| Compound | Case | Functional | Remark | Result |
|---|---|---|---|---|
| CH2OH adsorbed on Ru(0001) precovered with 11.8 F per nm² | 1.02 nm² cell | optB88-vdW//rev-vdW-DF2 | the same calculation in rev-vdW-DF2 missed its lab check on clean surfaces; the layer rearranges into a higher form than its reference, and a lower one may exist | formation energy w.r.t. CH4(g) + H2O(g) + H2(g) 1.11 eV; ΔΔE_ads vs. clean surface (positive = weaker binding) 0.28 eV |
| cyclo[CH(O)CHCHCHCHCH] adsorbed on Ir(100) | - | r2SCAN+rVV10//rev-vdW-DF2 | the same calculation in rev-vdW-DF2 missed its lab check | formation energy w.r.t. H2O(g) + CH4(g) + H2(g) 5.18 eV |